Simulation summary

Within r2SCAN+rVV10 shifted to the HSE06 gap, C3H5CdCl3N2 (C2/c) is found to have an onset of direct absorption at 1 per μm of 5.56 eV, a calculated onset above band gap of 0.29 eV, an onset of direct absorption at 10 per μm of 6.00 eV, a direct absorption at 589 nm of 0.00 per μm and an efficiency of an ideal solar cell 0.5 μm thick by direct absorption of 0.0 %.
Within r2SCAN shifted to the HSE06 gap with spin–orbit coupling, Cl2Cs2F2Pb (I4/mmm) is found to have an onset of direct absorption at 1 per μm of 3.52 eV, a calculated onset above band gap of 0.00 eV, an onset of direct absorption at 10 per μm of 4.80 eV, a direct absorption at 589 nm of 0.00 per μm and an efficiency of an ideal solar cell 0.5 μm thick by direct absorption of 1.2 %.